r²SCAN+rVV10 run on amorphous SiO2 with 4.1 OH per nm², reaction [C2H3O2]* + Ru(dmbd)(CO)3 → [C2H3O2]Ru(dmbd)(CO)2* + CO (Ru(dmbd)(CO)3 = tricarbonyl(2,3-dimethylbutadiene)ruthenium) at a full inhibitor layer of acetic acid (bound by AcOH + OH* → C2H3O2* + H2O; 3.4 per nm²), less one molecule per cell,, 1.45 nm² cell (remark: an unconfirmed saddle; one patch of a glass that a learned potential made; the slab has a lower form) finished: atoms-in-molecules (AIM) charge of the reacting O atom at the transition state = -1.24 e, atoms-in-molecules (AIM) charge of the reacting Ru atom at the transition state = 0.89 e, atoms-in-molecules (AIM) charge of the reacting C atom at the transition state = 1.08 e